Computed values

gaseous Mo(MeCp)⁻, septet, anion of: (methylcyclopentadienyl)molybdenum / B2GP-PLYP-D3(BJ)//ωB97X-D3(BJ) (remark: the singlet is spin-contaminated, so the true gap may differ much) / electronic energy of the singlet relative to the septet 0.43 eV
gaseous Mo(iPrCp)⁻, septet, anion of: (isopropylcyclopentadienyl)molybdenum / PBE0-D3(BJ)//ωB97X-D3(BJ) (remark: the singlet is spin-contaminated, so the true gap may differ much) / electronic energy of the singlet relative to the septet 0.71 eV